We ran HSE06 on carborundum in P-6m2, No. 187 (at 2 GPa) and found that its computed lowest direct bandgap is 2.699 eV. Experimentally, SiC (cubic, F-43m) at ambient pressure has a smallest direct gap of 6.0 eV (300 K).
When RbVBr$_6$ in C2/m, No. 12 (on the lattice of CsVBr6) is calculated with DD-r2SCANH, the computed lowest direct bandgap is 1.456 eV.
When CsLi$_2$BiBr$_6$ in R-3, No. 148 (+1% biaxial strain in the (10-10) plane) is calculated with HSE06, the computed lowest direct bandgap is 4.309 eV.
When CsBrF2 in R-3m (+1.5% biaxial strain in the (0001) plane, other dimensions held) is calculated with HSE06, the computed lowest direct bandgap is 4.902 eV.